Formula; Symmetry; Case; Method; Result
AsNbTi(012); Pnma; -; DFT (r2SCAN); surface formation energy 1.97 J/m2
HfTa5N6; P-62m; -; DFT (r2SCAN); bulk modulus B_0 314 GPa
CdIn₄Sb₄Se; R3m; N in an interstitial position (Nᵢ); r²SCAN+rVV10, against HSE06's band edges; "donor ionization energy ΔE_D from the conduction band edge 0.23 eV; acceptor transition level relative to the valence band maximum 0.30 eV; trap depth of the deepest defect level, relative to the nearest band edge 0.08 eV"
Al₂GaTi; P4/mmm; -; DFT (r2SCAN); "density 4.66 g/cm³; formation energy ΔE_cp relative to the most competing phases 48 meV atom⁻¹; cohesive energy E_c 4.07 eV/atom; N(E_F) 0.56 per eV per atom"